{"formula": "(1 1 0) monoclinic Gd2Ge2O7 surface", "sg": "C2/m, monoclinic", "case": "16.6 Å thick layer", "xc": "r²SCAN+SOC", "magnetic moment per atom [μB per atom]": 1.27}
{"formula": "MnPtCu2", "sg": "I4/mmm", "case": "(100) surface, 7.4 Å film", "xc": "r²SCAN+rVV10", "magnetic moment per atom [μB per atom]": 1.15}
{"formula": "(1 0 0) zircon-type GdVO4 surface", "case": "7.2 Å thick layer", "xc": "HSE12s", "magnetic moment per atom [μB per atom]": 1.17}
{"formula": "(1 1 0) tetragonal Ru4FeGa5 surface", "sg": "P4/mmm, tetragonal", "case": "8.4 Å thick layer", "xc": "PBEsol", "magnetic moment per atom [μB per atom]": 0.23}
{"formula": "(0 0 1) gamma-MnO2 surface", "sg": "C2/m, monoclinic", "case": "15.0 Å thick layer", "xc": "r²SCAN+rVV10", "remark": "not the ground state", "magnetic moment per atom [μB per atom]": 1.00}
{"formula": "tetragonal LiMnPt2Sn2", "sg": "P-4m2, tetragonal", "xc": "r²SCAN+rVV10", "magnetic moment per atom [μB per atom]": 0.67}
{"formula": "PuCu2Si2", "sg": "I4/mmm", "case": "(100) surface, 3.9 Å film", "xc": "PBEsol", "remark": "not the ground state", "magnetic moment per atom [μB per atom]": 1.04}
{"formula": "K3ReH6", "sg": "Fm-3m", "xc": "PBEsol+SOC", "magnetic moment per atom [μB per atom]": 0.19}
{"formula": "tetragonal HoAu2Si2", "sg": "I4/mmm, tetragonal", "xc": "r2SCAN", "magnetic moment per atom [μB per atom]": 0.76}
{"formula": "tetragonal UNCl", "sg": "P4/nmm, tetragonal", "xc": "HISS", "magnetic moment per atom [μB per atom]": 0.67}
{"formula": "(10-10) trigonal Mn2Rh3Sb surface", "sg": "P-3m1, trigonal", "case": "15.0 Å thick layer", "xc": "PBEsol", "magnetic moment per atom [μB per atom]": 1.49}
{"formula": "Ir3Co", "sg": "P-6m2", "xc": "PBEsol+SOC", "magnetic moment per atom [μB per atom]": 0.48}
{"formula": "CoPt4", "sg": "I4/m", "case": "(110) surface, 12.9 Å film", "xc": "r2SCAN", "magnetic moment per atom [μB per atom]": 0.73}
{"formula": "TiVMn2S8", "sg": "P-1", "xc": "r²SCAN+rVV10", "magnetic moment per atom [μB per atom]": 0.58}
{"formula": "(10-10) rhombohedral MnPtF6 surface", "sg": "R-3, rhombohedral", "case": "4.5 Å thick layer", "xc": "HSE06", "remark": "not the ground state", "magnetic moment per atom [μB per atom]": 0.46}
{"formula": "Fe3Mo3Co", "sg": "I4mm", "xc": "r2SCAN", "magnetic moment per atom [μB per atom]": 1.23}